Crystal	Space group	Theory	Remark	Calculated excess of the least direct gap over the band gap in TASK [eV]
Cu₃PSe₂S₂	Pmn2₁, No. 31	TASK	-	0.02
MgSb₂S₄	Fd-3m, No. 227	TASK	-	0.35
Ca₂SnS₄	I-4, No. 82	TASK	-	0.15
Tb₂MgS₄	Pca2₁, No. 29	TASK	4f levels left out	0.00
VPO₅	C2/m, No. 12	TASK	-	0.07
Ba₂AgScO₄	P4/mmm, No. 123	TASK	-	0.14
CaAs2O6	R3	TASK	-	0.00
Ca2As2O7	Imma	TASK	-	0.32